First-principles data

interstitial H near the a-HfO2/a-SiO2 interface, 0.8 Å deep in the amorphous SiO2 measured from interface #1, number of bonds: 1 to O for charge +1 e, 1 to Hf for charge -1 e
functional: hybrid DFT (HSE06)
remark: one site in one model; a metastable level; includes a wider rearrangement of the stack; the H stays a proton, with its electrons on the stack's own atoms; not converged with the cell's size; this method missed its lab check
E(0/-1) − E_V, with E_V of amorphous HfO2: 2.46 eV
separation between the amorphous HfO2 conduction-band edge and the 0/-1 trap level, E_C − E_t: 3.10 eV
E(0/-1) − E_V, with E_V of amorphous SiO2: 3.28 eV
separation between the amorphous SiO2 conduction-band edge and the 0/-1 trap level, E_C − E_t: 4.19 eV